[hybrid DFT (HSE06)] Hf2ZrC2N [P-3m1], (10-10) surface, 5.6 Å film: vacuum work function = 4.4 eV
[B3LYP] skutterudite IrAs₃, Co_{Ir} defect, 1 in 8: computed largest energy gap near the Fermi level = 0.850 eV, computed E_LUMO − E_HOMO = 0.850 eV
[DFT (r2SCAN)] tetragonal Y₂ZrP₃(100) [#139], 7.7 Å film: mean nearest-neighbor separation = 2.664 angstrom, separation of the film's two opposite outermost atomic planes = 6.048 angstrom, shortest nearest-neighbor distance = 2.568 angstrom
[CHGNet 0.3.0 (machine-learned potential)] monoclinic CaFeO₂Br [#12]: elastic-constant Debye temperature T_D = 268.9 K
[DFT (PBEsol)] rhombohedral RaPtBr₆ [#166]: cell volume per atom = 30 Å^3/atom
[hybrid DFT (HSE06)] Ti3Ru [Cmcm], (010) surface, 4.4 Å film: vacuum work function = 4.2 eV
[optPBE-vdW] tetragonal PtPd₄Cu₄ [#139]: computed VBM–CBM gap = 0.0 eV
[DFT (r2SCAN)] tetragonal Ti₂TaMo₃(110) [#99], 4.4 Å film: mean nearest-neighbor separation = 2.530 angstrom, separation of the film's two opposite outermost atomic planes = 2.166 angstrom, shortest nearest-neighbor distance = 2.449 angstrom
[DFT (PBEsol)] Cd2HgO3 [R-3m], (10-10) surface, 3.9 Å film: vacuum work function = 5.0 eV
[DFT (r2SCAN)] hexagonal Ti₄C₂PSe(112̄0) [#187], 6.4 Å film: γ_surf = 2.2 J m-2
[DFT (r2SCAN)] Bi2O3 [Pbcn], (010) surface, 5.2 Å film: γ_surf = 0.3 J m-2
[DFT (PBEsol)] WCr₃, (110)-oriented film, about 8 Å thick, with Fe for the outermost Cr: vacuum work function = 4.9 eV
[DFT (r2SCAN)] orthorhombic Ca₂OS [#59]: computed VBM–CBM gap = 2.9 eV
[GFN1-xTB (tight binding)] monoclinic GeSi₃C [#8], neutral V_{Ge} defect (next to 3 C and 1 Si), 40-atom cell: density of states within about 0.4 eV of the Fermi energy = 0.316 states/eV per atom
[DFT (r2SCAN)] orthorhombic TaRu₆Ga₅(010) [#65], 19.2 Å film: density of states within about 0.2 eV of the Fermi energy = 0.691 states/eV per atom
[HSE12s] monoclinic SrSnS₂(010) [#11], 6.2 Å film: electron affinity (EA) = 3.7 eV
[DFT (r2SCAN)] tetragonal FeGa₃ [#136], Rh_{Ga} defect (2-fold site), 1 in 24 (remark: doubtful: it includes the strain energy of another functional's geometry): substitutional energy = 1.1 eV
[hybrid DFT (HSE06)] trigonal MgZn₂S₃ [#157]: computed largest energy gap near the Fermi level = 3.659 eV, computed E_LUMO − E_HOMO = 3.659 eV
[SevenNet-l3i5 (machine-learned potential)] orthorhombic Cu₂ZnAl₂ [#59] (remark: without LO-TO splitting): highest optical phonon frequency at Γ = 320 cm-1
[DFT (LDA)] tetragonal GeP, neutral P_{Ge} defect, 32-atom cell: density of states within about 0.4 eV of the Fermi energy = 0.246 states/eV per atom
[DFT (LDA)] orthorhombic PdAu₄Al [#38]: density of states within about 0.4 eV of the Fermi energy = 0.333 states/eV per atom
[DFT (PBEsol)] MgPtIn, (110) film, about 11 Å thick, with Cd for the outermost In: mean nearest-neighbor separation = 2.676 angstrom, vertical distance between the top and bottom atoms = 8.804 angstrom, substituent–host nearest-neighbor distance in the film = 2.715 angstrom
[r2SCAN+D3(BJ)] tetragonal Zr₂NbIn(110) [#123], 9.9 Å film: vacuum work function = 4.3 eV
[WC] orthorhombic Lu₂Cu₂SrPbSe₆ [#38]: LuCuPbSe₃–LuCuSrSe₃ mixing energy (Cmcm endmembers as reference) = -0.442 meV atom⁻¹
[DFT (r2SCAN)] monoclinic Sb₂Se₃ [#11]: computed largest energy gap near the Fermi level = 0.330 eV, computed E_LUMO − E_HOMO = 0.330 eV [observed: Sb2Se3 (orthorhombic, Pnma): band gap = 1.2 eV (0 K, approximate)]
[hybrid DFT (HSE06)] Ba2Rh [P-3m1], neutral Rh vacancy (site 2 of 2), 36-atom cell: density of states within about 0.4 eV of the Fermi energy = 0.575 states/eV per atom
[DFT (PBEsol)] monoclinic Zr₄N₅ [#12], neutral V_{N} defect (6-fold site), 27-atom cell, N-rich: formation energy = 3.8 eV
[DFT (r2SCAN)] Mg6Ag5Sn [Immm], As substituting for Sn, 1 in 4 (remark: doubtful: the k-mesh, or the interpolation on it, may be too coarse): lattice parameter a = 4.685 angstrom, lattice constant b = 6.753 angstrom, lattice constant c = 14.16 angstrom
[BEEF-vdW] tetragonal FeCo₄(110) [#87], 13.2 Å film: vacuum work function = 4.6 eV
[MACE-MPA-0 (machine-learned potential)] EuCrO4 [I41/amd], (110) surface, 5.2 Å film: γ_surf = 0.6 J m-2
[DFT (r2SCAN)] alpha-Ga2O3 [R-3c], B substituting for Ga, 1 in 16: lattice parameter a = 4.946 angstrom, lattice constant c = 13.58 angstrom, average of the 6 shortest interatomic distances from the doping site = 2.138 angstrom, lattice volume change on a per-atom basis = -0.536 %
[r2SCAN+rVV10] cinnabar-type HgO, Sb_{Hg} defect, 1 in 12 (remark: doubtful): substitutional energy = -0.6 eV